When the loss of one H atom from adsorbed SiH₄ to the Mo(110) surface, leaving SiH₃* and H*, at an oxygen precoverage of 8.0 atoms per nm² (surface cell area 1.12 nm²) is calculated with RPBE//rev-vdW-DF2 (remark: the layer rearranges into a higher form than its reference, and a lower one may exist; an adsorbed state may be short-lived; the top lies below the separated reactants or products), the reverse reaction barrier with respect to separately adsorbed products is -0.21 eV.